Simulation summary

Zr4GeC2Se (space group P-6m2) by DFT (PBEsol) => elastic tensor component C33 291.4 GPa, elastic tensor component C44 126.4 GPa, Voigt-Reuss-Hill Poisson ratio ν_VRH 0.228, polycrystalline longitudinal sound velocity 6.544 km s⁻¹, polycrystalline shear wave velocity 3.883 km s⁻¹, Debye characteristic temperature from elastic data 507.2 K
Ca3Mn2CoRu3Sb6 (space group F222) by TM (remark: doubtful) => net spin moment 0.33 Bohr magnetons per atom
intermetallic FeCoPd4Ni5 (space group Cm), -1.5% biaxial strain in the (001) plane by SevenNet-0 (machine-learned potential) => E_strained − E_unstrained 3.261 meV/atom, mean in-plane stress (negative in compression) -2.820 GPa
Pb2SnSiSb4 (space group I-4) by MS0 => volume per atom 27.4 Å³ per atom
La3MnAlS7 (space group P63), spins ferromagnetic by vdW-DF (remark: doubtful: it includes the strain energy of another functional's geometry) => formation energy from the elements -1.99 eV per atom
intermetallic Ag4In (space group R-3m) by DFT (PBEsol) => formation energy from the elements 0.03 eV per atom
LiNaAl2Se4 (space group I-42m), on the lattice of LiAgAl2Se4 by TASK => directional harmonic mean hole mass ⟨1/m_h*⟩⁻¹ 1.423 m0
scandium nickel germanide Sc2Ni2Ge3 (space group Cmcm) by r2SCAN meta-GGA => unit-cell parameter a 3.935 Å, lattice parameter b 17.03 Å, unit cell dimension c 6.564 Å, volumetric mass density 6.421 g/cc, average nearest-neighbor distance 2.480 Å, smallest first-neighbour distance of nickel 2.345 Å